S diffusion along the coincidence interface between Rh (111) and the Ta-terminated (0001) face of WC-type TaN, 16:13 coincidence cell, rotation angle 13.9°, TaN strained by 1.5% and 1.5% / r²SCAN (remark: this method missed its lab check; an idealized interface; may depend on the cell's width) / ΔE(S_Rh–V_Rh) vs. the lowest-energy S configuration there: 0.31 eV